crystal  system  method  remark  result
a-InGaZnO4 cooled at a rate of 270 × 10¹² K/s  Ga atom (bonded to 5 O; to 4 O without the defect; 3.30 Å from the defect) at an O vacancy (charge 0; the missing O was bonded to 2 In, 1 Ga and 1 Zn; nearest metals Zn at 1.8 Å, In at 1.9 Å, In at 2.7 Å, Ga at 3.3 Å and Ga at 3.5 Å)  HSE06 on r²SCAN geometries  such values missed their lab check; a learned potential made the glass; includes a lasting rearrangement of the glass  quadrupole interaction constant C_Q of the ⁷¹Ga nucleus -5.5 MHz
Ga2O3 with an amorphous structure  Ga atom (bonded to 5 O at 1.81 to 2.30 Å) (the lower in coupling of 2 such), pristine, quenched model 1  HSE06 on r²SCAN geometries  such values missed their lab check; a learned potential made the glass  quadrupole interaction constant C_Q of the ⁷¹Ga nucleus -24.8 MHz
In-Ga-Zn oxide (amorphous, 2:2:1 metal atomic ratio)  Ga atom (bonded to 4 O at 1.80 to 1.86 Å), pristine, quenched model 6  LAK on r²SCAN geometries  such values missed their lab check; a learned potential made the glass  quadrupole interaction constant C_Q of the ⁷¹Ga nucleus -16.5 MHz
In-Ga-Zn oxide (amorphous, 1:3:2 metal atomic ratio)  Ga atom (bonded to 4 O; 1.90 Å from the defect) at an O vacancy (charge +2; the missing O was bonded to 3 Ga; nearest metals Ga at 1.9 Å, Ga at 1.9 Å, Ga at 2.4 Å, Zn at 2.7 Å and Zn at 3.1 Å)  r2SCAN  such values missed their lab check; a learned potential made the glass  quadrupole interaction constant C_Q of the ⁷¹Ga nucleus 26.0 MHz; EFG asymmetry parameter η 0.38
amorphous Ga-Zn-O with Ga:Zn = 1:1  Ga atom (bonded to 4 O; 2.68 Å from the defect) at an O vacancy holding one H (charge +1; as H on metal; the missing O was bonded to 3 Ga; nearest metals Ga at 1.7 Å, Ga at 2.0 Å, Ga at 2.7 Å, Zn at 3.2 Å and Zn at 3.2 Å)  LAK on r²SCAN geometries  such values missed their lab check; a learned potential made the glass  quadrupole interaction constant C_Q of the ⁷¹Ga nucleus 20.6 MHz